Calculated properties

With HSE06, we obtain for MgSbSr (I4/mmm, #139) (using the CaMgSb cell parameters) a D(E) averaged from about 0.2 eV below to about 0.2 eV above EF of 0.182 states/eV per atom.
With PBEsol, we obtain for SSe2TeZn4 (Pmm2, #25) (sheared by +2.4% between the [100] and [010] axes) a calculated Eg (direct) of 0.992 eV.
With r2SCAN, we obtain for Au5Sn (P-1) a D(E) averaged from about 0.4 eV below to about 0.4 eV above EF of 0.307 states/eV per atom and a max. Γ phonon freq. (computed cell) of 123.9 cm⁻¹.
Calculations on TaAu (P4/nmm) with PET-OMat-S (machine-learned potential) yield a V/N of 17.9 Å³/atom.
Calculations on Al5As2P3 (R3m, #160) ((0001)-plane biaxial strain: +2.4%, cell clamped out of plane) with PET-OMat-S (machine-learned potential) yield a ΔE vs. the undeformed cell of 13.96 meV atom⁻¹ and a mean in-plane stress (negative in compression) of 4.060 GPa.
Calculations on Ga2GeN4Zn (I-42m, #121) ((001) plane strained biaxially by +1.5%) with r2SCAN yield a ΔE vs. the undeformed cell of 3.873 meV atom⁻¹ and a mean in-plane stress (negative in compression) of 3.607 GPa.
Calculations on GeSr2 (Fm-3m, #225) with LDA yield a calculated Eg (direct) of 0.203 eV.
With r2SCAN, we obtain for CoFe3Pt2 (P4/mmm, #123) a D(E) averaged from about 0.2 eV below to about 0.2 eV above EF of 0.471 states/eV per atom, a spin polarisation in the vicinity of the Fermi level of -51.52 %, a polycrystalline shear modulus in the Voigt-Reuss-Hill approximation of 95.09 GPa, an E_VRH of 247.9 GPa, a c11 of 361.6 GPa and a c12 of 99.67 GPa.
Calculations on BaSiSr (F-43m, #216) with LDA (remark: doubtful: the gap is so narrow that the bands may be crossed or inverted) yield a calculated Eg (direct) of 0.019 eV.
Calculations on Pd2Ta (I4/mmm, #139) with N12 yield an E_form of -0.40 eV per atom.
Calculations on AlCu2 (Cmcm, #63) with PET-OMat-S (machine-learned potential) yield a V/N of 12.6 Å³/atom.
Calculations on Al3Au4 (Immm, #71) (using the Pd4Al3 cell parameters) with PET-OMat-S (machine-learned potential) yield a frequency of the lowest Γ-point optical mode (negative values denote imaginary frequencies) of 47.26 cm⁻¹.